Calculated properties

When MgCd4Te5 (space group Imm2) (+1.2% biaxial strain in the (010) plane) is calculated with DFT (LDA), the calculated band gap is 0.61 eV.

When Hf<sub>2</sub>ZrBC<sub>2</sub> (space group No. 156) is calculated with DFT-PBE, the calculated band gap is 0.00 eV.

When Na<sub>2</sub>TaNbO<sub>6</sub> (space group No. 123) is calculated with DFT-PBE, the calculated band gap is 1.67 eV.

We ran DFT (LDA) on SnSi<sub>7</sub> (space group No. 11) and found that its calculated band gap is 0.00 eV.